DFT results

With r2SCAN+rVV10 with HSE06 band edges, we obtain for the Fm3̄m SrF₂(110)/Cmc2₁ SrBi₂Ta₂O₉(110) heterojunction a valence band offset ΔE_v (positive if lower in SrBi₂Ta₂O₉) of -2.73 eV and a conduction band offset ΔE_c (positive if lower in SrBi₂Ta₂O₉) of 2.61 eV. Calculations on the Fd3̄m Ge(111)/P2₁3 RuSi(100) heterojunction with r2SCAN+rVV10 with HSE06 band edges yield a valence band offset ΔE_v (positive if lower in RuSi) of 0.0941 eV and a conduction band offset ΔE_c (positive if lower in RuSi) of 0.0687 eV. Calculations on the Fm3̄m GeTe(100)/Pnma SrCaSi(100) interface with r2SCAN+rVV10 yield an interfacial work of separation of 1.13 J/m2, a d_min (film–substrate) of 2.34 angstrom and a dipole potential step across the interface of 1.97 eV. With r2SCAN+rVV10, we obtain for the P2₁/c Pt₅Se₄(001)/F4̄3m GaN(110) interface a d_min (film–substrate) of 2.15 angstrom and a dipole potential step across the interface of -0.0397 eV.